Computed values

At the r2SCAN+D3(BJ) level, a 2D slab of HgSnSe₂ (R3m) (3 layers thick) shows a mean distance to the closest neighbouring atom of 2.675 Å, an out-of-plane distance between the outermost atoms of 20.96 Å and an average layer spacing d_avg of 7.946 Å.

At the HSE06+D3 level, a 2D slab of Bi₂S₂Se (R3̄m) (1L nanosheet) shows a mean distance to the closest neighbouring atom of 2.788 Å, an out-of-plane distance between the outermost atoms of 6.732 Å and a unit cell dimension a of 4.048 Å.